Calculated properties

compound & case & theory & average Z*$_{Born}$(Zr) [e] & average Z*$_{Born}$(O) [e] \\
\hline
ZrO$_2$, tetragonal, S.G. P42/nmc & polar-phase (011) in-plane lattice, ε$_∥$ = -2%, this phase in its lowest-energy epitaxial orientation & r2SCAN+rVV10 & 5.47 & -2.74 \\